Calculated properties

We ran transition-state theory on r2SCAN+rVV10 on the reaction RuCpEt(CO)2 → Ru(C5H5)(CO)2* + Et* (opening one of the surface's Si-Si bonds; RuCpEt(CO)2 = dicarbonyl(cyclopentadienyl)(ethyl)ruthenium) on Si(100)-(2×1) with H-Si-Si-H surface dimers (one H per dimer atom) (1.18 nm² cell, gas at 10 Pa) (remark: this method missed its lab check on sticking probabilities; with estimated vibrations) and found that its log10 of the net rate per site in s⁻¹ at 150 °C, for this reaction in the absence of competing ones is -20.8, its log10 of the net rate per site in s⁻¹ at 250 °C, for this reaction in the absence of competing ones is -16.9, its log10 of the net rate per site in s⁻¹ at 350 °C, for this reaction in the absence of competing ones is -14.2 and its log10 of the net rate per site in s⁻¹ at 450 °C, for this reaction in the absence of competing ones is -12.2. When the reaction Ru(acac)2(CO)2 → Ru(acac)2(CO)* + CO* (Ru(acac)2(CO)2 = bis(acetylacetonato)dicarbonylruthenium) at a full inhibitor layer of (dimethylamino)trimethylsilane (bound by SiMe3(NMe2) → SiC5H14N* + ½ H2; 1.9 per nm²), less one molecule per cell, on clean (0001) surface of ruthenium (1.57 nm² cell, gas at 10 Pa) is calculated with transition-state theory on rev-vdW-DF2//r2SCAN+rVV10 (remark: not checked against measurements; from a constrained structure, not a true saddle; the inhibitors move aside, over an unknown barrier; with estimated vibrations), the log10 of the net rate per site in s⁻¹ at 150 °C, for this reaction in the absence of competing ones is 4.1, the log10 of the net rate per site in s⁻¹ at 250 °C, for this reaction in the absence of competing ones is 4.1 and the log10 of the net rate per site in s⁻¹ at 350 °C, for this reaction in the absence of competing ones is 4.0.